DFT results

Task: estimate the r2SCAN+U result for Mo$_{4}$VBa$_{5}$O$_{20}$ in P$\bar{1}$, no. 2 (remark: the magnetic order is undecided).
Answer: largest atomic moment 0.60 μB and magnetisation 0.00 T

Q: What does r2SCAN give for TiMoCrAl2C2 in R3m?
A: The largest atomic moment is 1.64 μB, the magnetisation is 0.00 T, the size of the spin polarisation at Fermi level is 0.00 % and the lead of parallel spins over the best other order is -37 meV per magnetic atom.

Q: What does HSE06 give for FeLiSiO$_{4}$ in Pnma, no. 62?
A: The largest atomic moment is 4.03 μB, the magnetisation is 0.00 T and the lead of parallel spins over the best other order is -72 meV per magnetic atom.

Task: estimate the r2SCAN+rVV10 result for ZrLu$_{14}$Te$_{18}$ in P$\bar{1}$, no. 2.
Answer: largest atomic moment 0.53 μB, magnetisation 0.00 T, size of the spin polarisation at Fermi level 0.00 % and lead of parallel spins over the best other order -7 meV per magnetic atom